Calculated properties

At the r2SCAN+rVV10 level, Fm-3m ZrO₂(111) on P6₃/mmc Co(0001) (remark: it rests on a soft mode; this method missed its lab check) shows a static permittivity of the film along the normal of 37.4. At the r2SCAN+rVV10 level, P4/nmm LaOF(100) on Pm-3m FeCo(110) (remark: this method missed its lab check) shows a static permittivity of the film along the normal of 15.0. At the r2SCAN+rVV10 level, Pnma YScO₃(001) on Fm-3m Al(110) (remark: this method missed its lab check) shows a static permittivity of the film along the normal of 23.8. At the r2SCAN+rVV10 level, P3₁21 GeO₂(10-10) on Im-3m W(110) (remark: this method missed its lab check) shows a static permittivity of the film along the normal of 6.42. At the r2SCAN+rVV10 level, P4/nmm LaOCl(001) on Im-3m Ta(110) (remark: this method missed its lab check) shows a static permittivity of the film along the normal of 10.5. According to r2SCAN+rVV10, P4₂/mnm MgF₂(100) on Im-3m Nb(100) (remark: this method missed its lab check) has a static permittivity of the film along the normal of 5.35. At the r2SCAN+rVV10 level, P2₁ HfZrO₄(10-2) on Fm-3m Pt(111) (remark: this method missed its lab check) shows a static permittivity of the film along the normal of 20.8. At the r2SCAN+rVV10 level, Pnma LaScO₃(001) on Fm-3m Ag(110) (remark: this method missed its lab check) shows a static permittivity of the film along the normal of 29.9. At the r2SCAN+rVV10 level, Aea2 Si2CN4(100) on Fm-3m Au(111) (remark: this method missed its lab check) shows a static permittivity of the film along the normal of 5.12. According to r2SCAN+rVV10, I4₁/amd HfSiO₄(101) on 1L MoS₂ (remark: this method missed its lab check) has a static permittivity of the film along the normal of 11.5. At the r2SCAN+rVV10 level, P6₃/mmc BN(0001) on I4/mmm WSi₂(110) (remark: this method missed its lab check) shows a static permittivity of the film along the normal of 3.26. At the r2SCAN+rVV10 level, Fm-3m BaF₂(110) on P6₃/mmc Ru(10-10) (remark: this method missed its lab check) shows a static permittivity of the film along the normal of 7.41. According to r2SCAN+rVV10, P2₁/c La₂Si₂O₇(001) on Fm-3m Al(100) (remark: this method missed its lab check) has a static permittivity of the film along the normal of 10.7. According to r2SCAN+rVV10, P31c Si₃N₄(10-10) on Fm-3m Rh(110) (remark: this method missed its lab check) has a static permittivity of the film along the normal of 7.85. At the r2SCAN+rVV10 level, Pbam PbZrO3(001), distorted by relaxation, on Pm-3m NiAl(110) (remark: it rests on a soft mode; this method missed its lab check) shows a static permittivity of the film along the normal of 91.4. At the r2SCAN+rVV10 level, P-3m1 La₂O₃(0001) on Im-3m Fe(111) (remark: this method missed its lab check) shows a static permittivity of the film along the normal of 24.9. At the r2SCAN+rVV10 level, P4/nmm LaOF(001) on I41/amd Mo2N(001) (remark: this method missed its lab check) shows a static permittivity of the film along the normal of 10.7. According to r2SCAN+rVV10, R-3c LaAlO₃(10-14) (distorted by relaxation) on Fm-3m Al(110) (remark: this method missed its lab check) has a static permittivity of the film along the normal of 25.4. At the r2SCAN+rVV10 level, Fm-3m BaF₂(111) on 1L WSe₂ (remark: this method missed its lab check) shows a static permittivity of the film along the normal of 7.40. According to r2SCAN+rVV10, P6₃mc BeO(11-20) on P-6m2 WN(10-10) (remark: this method missed its lab check) has a static permittivity of the film along the normal of 6.70. At the r2SCAN+rVV10 level, Fm-3m MgO(100) on Fm-3m Au(100) (remark: this method missed its lab check) shows a static permittivity of the film along the normal of 9.78. According to r2SCAN+rVV10, P4/nmm LaOCl(001) on Pm-3m NiAl(110) (remark: this method missed its lab check) has a static permittivity of the film along the normal of 10.5.